r2SCAN gives a neutral vacant gallium site in Ti2GaC MAX phase (Ga-rich conditions) a formation energy without structural relaxation of 2.93 eV and a change in total magnetization of 0.0 μ_B.
r2SCAN predicts that a neutral Bi vacancy in BiAlO3 (R3m) (Bi-rich) (remark: Another defect let the crystal relax to a form that is 3 meV per atom lower, so the crystal is unstable at 0 K, and these numbers are for the undistorted form) has a formation energy without structural relaxation of 8.22 eV.
r2SCAN predicts that a neutral vacant silver site in monoclinic Ag2TeS3 (Cc, No. 9) (4a position, fractional coordinates 0.0, 0.28, 0.46, silver-rich environment) has a formation energy without structural relaxation of 1.18 eV.
r2SCAN predicts that a neutral vacant zirconium site in tetragonal Zr4In2N (I41/amd, No. 141) (8e (0, 0.25, 0.79), Zr-rich environment) has a formation energy without structural relaxation of 2.09 eV and a change in total magnetization of 0.0 μ_B.
r2SCAN predicts that a neutral vacant palladium site in tetragonal Pd21Ge8 (I41/a, No. 88) (Wyckoff position 16f (0.05, 0.34, 0.73), in the Pd-rich limit) has a formation energy without structural relaxation of 1.22 eV and a change in total magnetization of 0.0 μ_B.
r²SCAN+rVV10 predicts that a neutral Sb vacancy in Ba5Sb4 (Cmce) (site 8f at 0 0.11 0.61, Sb-rich) has a formation energy without structural relaxation of 2.63 eV.
r2SCAN predicts that a neutral vacant samarium site in cubic SmScHgTl (F-43m, No. 216) (Sm-rich conditions) has a formation energy without structural relaxation of 2.02 eV and a ΔM_tot (excluding 4f moments) of -2.1 μ_B.
r2SCAN gives a neutral vacant copper site in monoclinic Dy2CuB8O16 (P21/c, No. 14) (Cu-rich conditions) a formation energy without structural relaxation of 4.86 eV and a ΔM_tot (excluding 4f moments) of 1 μ_B.
r²SCAN+U gives a neutral vacant manganese site in cubic quadruple perovskite SrMn7O12 (Mn-rich growth conditions, 8c site at fractional coordinates (0.25, 0.25, 0.25)) a formation energy without structural relaxation of 7.38 eV and a change in total magnetization of -7 μ_B.
r2SCAN gives a neutral vacant magnesium site in hexagonal YMgZn (P-62m, No. 189) (Mg-rich conditions) (remark: ends as Zn on Mg's site beside a vacancy of Zn) a formation energy without structural relaxation of 1.83 eV.
r2SCAN predicts that a neutral vacant niobium site in orthorhombic Nb5B6 (Cmmm, No. 65) (2a position, fractional coordinates 0, 0, 0, niobium-rich environment) has a formation energy without structural relaxation of 3.61 eV and a change in total magnetization of 0.0 μ_B.
r2SCAN predicts that a neutral vacant vanadium site in monoclinic TaVO5 (P21/c, No. 14) (4e (0.35, 0.24, 0.91), V-rich environment) has a formation energy without structural relaxation of 17.62 eV and a change in total magnetization of 1 μ_B.